First-principles data

otherwise H-passivated 4H-SiC(0001) surface with bilayer-high steps, reaction H(g) + CH3* → CH2* + H2(g) (abstraction by a radical) at a surface C atom at a step's edge, H on an adjacent C, 2.62 nm² surface cell / transition-state theory on r²SCAN+rVV10 (remark: this method missed its lab check on barriers) / log10 of the rate in s⁻¹ per unoccupied site for gas-phase reactant at 1 Torr crossing the barrier at 1100 °C: 5.1 / log10 of the rate in s⁻¹ per unoccupied site for gas-phase reactant at 1 Torr crossing the barrier at 1350 °C: 5.2 / log10 of the rate in s⁻¹ per unoccupied site for gas-phase reactant at 1 Torr crossing the barrier at 1600 °C: 5.2
amorphous SiO2 surface with a coverage of 4.1 OH/nm², etch step (*O)3SiF + FNO(g) → (*O)2SiF2 + *ONO (FNO breaking the Si-O back bond), Si site with initial bond lengths Si-F 1.58 Å and Si-O 1.60, 1.61, 1.63 Å, breaking the 1.60 Å bond, 1.45 nm² cell / transition-state theory on HSE06-D3(BJ)//r²SCAN+rVV10 (remark: r2SCAN+rVV10 missed its lab check on barriers; a lower path may exist; one patch of a glass that a learned potential made; one site of one small amorphous model; the reference surface relaxed to a lower form; the surface is metastable, as it has a lower form) / log10 of the forward rate per vacant site (s⁻¹) from the gas at a reactant partial pressure of 1 Torr and 25 °C: -3.7 / log10 of the forward rate per vacant site (s⁻¹) from the gas at a reactant partial pressure of 1 Torr and 250 °C: -1.5 / log10 of the forward rate per vacant site (s⁻¹) from the gas at a reactant partial pressure of 1 Torr and 600 °C: -0.2 / log10 of the rate constant in s⁻¹ for reaction from the adsorbed state at 25 °C: 1.0 / log10 of the rate constant in s⁻¹ for reaction from the adsorbed state at 250 °C: 5.4 / log10 of the rate constant in s⁻¹ for reaction from the adsorbed state at 600 °C: 7.7
clean Si(001)-2×1, reaction SiH3Cl(g) → SiH2Cl* + H* (dissociative adsorption; SiH2Cl goes to the Ge atom and H to the Si atom) at neighbouring atoms of two dimers in one row (bare Si and bare Ge), 2.36 nm² cell / transition-state theory on r²SCAN+rVV10 (remark: this method missed its lab check on barriers; a state with two lone dangling bonds may have a lower, spin-polarized form) / log10 of the rate in s⁻¹ per unoccupied site for gas-phase reactant at 1 Torr crossing the barrier at 400 °C: 1.5 / log10 of the rate in s⁻¹ per unoccupied site for gas-phase reactant at 1 Torr crossing the barrier at 600 °C: 1.6 / log10 of the rate in s⁻¹ per unoccupied site for gas-phase reactant at 1 Torr crossing the barrier at 800 °C: 1.7 / log10 of the rate in s⁻¹ per unoccupied site for gas-phase reactant at 1 Torr crossing the barrier at 1000 °C: 1.8 / log10 of the rate constant in s⁻¹ from the adsorbed state at 400 °C: 8.6 / log10 of the rate constant in s⁻¹ from the adsorbed state at 600 °C: 9.3
H-terminated Si(100)-(2×1) (one H per dimer atom), etch step (*Si)2(*SiH)SiH + HCl(g) → (*Si)2SiHCl + *SiH2 (HCl breaking the Si-Si dimer bond; biaxially strained by +2%), cell area 1.23 nm² / transition-state theory on HSE06-D3(BJ)//r²SCAN+rVV10 (remark: r2SCAN+rVV10 missed its lab check on barriers) / log10 of the forward rate per vacant site (s⁻¹) from the gas at a reactant partial pressure of 1 Torr and 25 °C: -18.0 / log10 of the forward rate per vacant site (s⁻¹) from the gas at a reactant partial pressure of 1 Torr and 250 °C: -8.9 / log10 of the forward rate per vacant site (s⁻¹) from the gas at a reactant partial pressure of 1 Torr and 600 °C: -3.9 / log10 of the rate constant in s⁻¹ for reaction from the adsorbed state at 25 °C: -12.3 / log10 of the rate constant in s⁻¹ for reaction from the adsorbed state at 250 °C: -2.4
hydroxylated β-Ga2O3(010) with a terminal-OH coverage of 5.8 per nm² and a bridging-OH coverage of 5.8 per nm², reaction O-H* + InCp → O-In* + CpH (first ligand exchange), 1.37 nm² supercell / transition-state theory on r²SCAN+rVV10 (remark: this method missed its lab check on barriers) / log10 of the rate in s⁻¹ per unoccupied site for gas-phase reactant at 1 Torr crossing the barrier at 100 °C: 3.7 / log10 of the rate in s⁻¹ per unoccupied site for gas-phase reactant at 1 Torr crossing the barrier at 200 °C: 3.3 / log10 of the rate in s⁻¹ per unoccupied site for gas-phase reactant at 1 Torr crossing the barrier at 300 °C: 3.0 / log10 of the rate in s⁻¹ per unoccupied site for gas-phase reactant at 1 Torr crossing the barrier at 400 °C: 2.9 / log10 of the rate constant in s⁻¹ from the adsorbed state at 100 °C: 6.1 / log10 of the rate constant in s⁻¹ from the adsorbed state at 200 °C: 7.5
slab of AlN(0001) with H2O on one quarter of the topmost Al atoms and OH on all the others, etch step *Al + *OH + HBr(g) → *Al-Br + H2O(g) (HBr turning OH into H2O), cell area 1.00 nm² / transition-state theory on HSE06-D3(BJ)//r²SCAN+rVV10 (remark: not checked against measurements; a higher saddle may lie on the way; other bonds change too; the polar slab has an unscreened field; the products lie above the transition state; the saddle covers only a later part of the step; the saddle may be that of another motion; the surface is metastable, as it has a lower form) / log10 of the forward rate per vacant site (s⁻¹) from the gas at a reactant partial pressure of 1 Torr and 600 °C: 3.8 / log (base 10) of the forward rate constant in 1/s at 25 °C, with the barrier measured from the start of the path: 5.9 / log (base 10) of the forward rate constant in 1/s at 250 °C, with the barrier measured from the start of the path: 8.6 / log (base 10) of the forward rate constant in 1/s at 600 °C, with the barrier measured from the start of the path: 10.0
(0001) face of beta-Si3N4 carrying 6.0 OH and 6.0 NH groups per square nanometer, etch step (*N)2(*NH)Si(OH) + H2O(g) → (*N)(*NH)Si(OH)2 + *NH (H2O breaking the Si-N back bond (to *N)), cell area 1.50 nm² / transition-state theory on HSE06-D3(BJ)//r²SCAN+rVV10 with a CCSD(T) cluster correction (remark: r2SCAN+rVV10 missed its lab check on barriers; the surface is metastable, as it has a lower form) / log10 of the forward rate per vacant site (s⁻¹) from the gas at a reactant partial pressure of 1 Torr and 25 °C: -24.6 / log10 of the forward rate per vacant site (s⁻¹) from the gas at a reactant partial pressure of 1 Torr and 250 °C: -13.4 / log10 of the forward rate per vacant site (s⁻¹) from the gas at a reactant partial pressure of 1 Torr and 600 °C: -7.3 / log10 of the rate constant in s⁻¹ for reaction from the adsorbed state at 25 °C: -22.3 / log10 of the rate constant in s⁻¹ for reaction from the adsorbed state at 250 °C: -7.5 / log10 of the rate constant in s⁻¹ for reaction from the adsorbed state at 600 °C: 0.3
surface-fluorinated α-Al2O3(0001), 10.2 F nm⁻², ligand transfer F* + Hhfac → hfac* + HF, which hands hfac to a top Al atom (originally bonded to 2 O and 2 F), 1.37 nm² supercell / transition-state theory on rev-vdW-DF2//r²SCAN+rVV10 (remark: r2SCAN+rVV10 missed its lab check on barriers; the starting site has a lower form) / base-10 logarithm of the forward rate per unoccupied site in s⁻¹, from the gas at 1 Torr, 150 °C: 2.2 / base-10 logarithm of the forward rate per unoccupied site in s⁻¹, from the gas at 1 Torr, 250 °C: 1.5 / base-10 logarithm of the forward rate per unoccupied site in s⁻¹, from the gas at 1 Torr, 350 °C: 1.0 / log10 of the rate constant (s⁻¹) from the adsorbed state at 150 °C: 5.1 / log10 of the rate constant (s⁻¹) from the adsorbed state at 250 °C: 6.5 / log10 of the rate constant (s⁻¹) from the adsorbed state at 350 °C: 7.5
α-AlF3(01-12) + 1 AlF3, ligand transfer F* + SiCl4 → Cl* + SiFCl3, which hands Cl to the added Al atom (originally bonded to 5 F), 1.92 nm² supercell / transition-state theory on HSE06-D3(BJ)//r²SCAN+rVV10 (remark: r2SCAN+rVV10 missed its lab check on barriers; a higher saddle may lie on the way; the barrier may be largely the molecule's release from another site; the products lie above the transition state) / base-10 logarithm of the forward rate per unoccupied site in s⁻¹, from the gas at 1 Torr, 150 °C: -6.7 / base-10 logarithm of the forward rate per unoccupied site in s⁻¹, from the gas at 1 Torr, 250 °C: -5.1 / base-10 logarithm of the forward rate per unoccupied site in s⁻¹, from the gas at 1 Torr, 350 °C: -4.0 / log10 of the rate constant (s⁻¹) from the adsorbed state at 150 °C: -2.4 / log10 of the rate constant (s⁻¹) from the adsorbed state at 250 °C: 0.5 / log10 of the rate constant (s⁻¹) from the adsorbed state at 350 °C: 2.5
clean Si(001)-2×1, with one Ga atom just under the site, reaction SiH2Cl2(g) → SiHCl2* + H* (dissociative adsorption) at the two atoms of one dimer (bare Si and bare Si), 2.36 nm² cell / transition-state theory on RPBE//r²SCAN+rVV10 (remark: r2SCAN+rVV10 missed its lab check on barriers) / log10 of the rate in s⁻¹ per unoccupied site for gas-phase reactant at 1 Torr crossing the barrier at 400 °C: -2.3 / log10 of the rate in s⁻¹ per unoccupied site for gas-phase reactant at 1 Torr crossing the barrier at 600 °C: -1.4 / log10 of the rate in s⁻¹ per unoccupied site for gas-phase reactant at 1 Torr crossing the barrier at 800 °C: -0.8 / log10 of the rate in s⁻¹ per unoccupied site for gas-phase reactant at 1 Torr crossing the barrier at 1000 °C: -0.4
Br-terminated Ge(100)-(2×1) (one Br per dimer atom), etch step (*Ge)2(*GeBr)GeBr + Br2(g) → (*Ge)2GeBr2 + *GeBr2 (Br2 breaking the Ge-Ge dimer bond), cell area 1.28 nm² / transition-state theory on RPBE//r²SCAN+rVV10 (remark: r2SCAN+rVV10 missed its lab check on barriers; a lower path may exist) / log10 of the forward rate per vacant site (s⁻¹) from the gas at a reactant partial pressure of 1 Torr and 25 °C: -19.7 / log10 of the forward rate per vacant site (s⁻¹) from the gas at a reactant partial pressure of 1 Torr and 250 °C: -10.3 / log10 of the forward rate per vacant site (s⁻¹) from the gas at a reactant partial pressure of 1 Torr and 600 °C: -5.2
unpassivated GaN(10-10) surface, etch step CH3F(g) → CH3 (on 1 N) + F (on 1 Ga) (CH3F breaking its C-F bond), cell area 0.99 nm² / transition-state theory on r²SCAN+rVV10 (remark: not checked against measurements) / log10 of the forward rate per vacant site (s⁻¹) from the gas at a reactant partial pressure of 1 Torr and 250 °C: -3.0 / log10 of the forward rate per vacant site (s⁻¹) from the gas at a reactant partial pressure of 1 Torr and 600 °C: -0.5 / log10 of the rate constant in s⁻¹ for reaction from the adsorbed state at 25 °C: -7.9 / log10 of the rate constant in s⁻¹ for reaction from the adsorbed state at 250 °C: 0.9 / log10 of the rate constant in s⁻¹ for reaction from the adsorbed state at 600 °C: 5.6
amorphous Ta2O5 with a surface OH concentration of 4.7 per nm², reaction O-Hf(NEtMe)3* + H2O → O-Hf(NEtMe)2(OH)* + HNEtMe (co-reactant's ligand exchange; following O-H* + Hf(NEtMe)4 → O-Hf(NEtMe)3* + HNEtMe; the grafted Hf is bonded to one O and one OH of the surface), 1.27 nm² supercell / transition-state theory on RPBE//r²SCAN+rVV10 (remark: r2SCAN+rVV10 missed its lab check on barriers; a barrierless path may exist; a higher saddle may lie on the way; one patch of a glass that a learned potential made) / log10 of the rate in s⁻¹ per unoccupied site for gas-phase reactant at 1 Torr crossing the barrier at 100 °C: -0.2 / log10 of the rate in s⁻¹ per unoccupied site for gas-phase reactant at 1 Torr crossing the barrier at 200 °C: 0.1 / log10 of the rate in s⁻¹ per unoccupied site for gas-phase reactant at 1 Torr crossing the barrier at 300 °C: 0.4 / log10 of the rate in s⁻¹ per unoccupied site for gas-phase reactant at 1 Torr crossing the barrier at 400 °C: 0.6 / log10 of the rate constant in s⁻¹ from the adsorbed state at 100 °C: 5.6 / log10 of the rate constant in s⁻¹ from the adsorbed state at 200 °C: 7.0